Computed values

C₁₆H₁₄F₆N₄O₆S₂Te₂ [P1̄, triclinic]; r²SCAN+rVV10; mean Bader charge on carbon atoms 0.40 e; mean Bader charge on hydrogen atoms 0.10 e; mean Bader charge on oxygen atoms -1.40 e; mean Bader charge on nitrogen atoms -1.31 e; mean Bader charge on tellurium atoms 1.46 e; mean Bader charge on sulfur atoms 3.50 e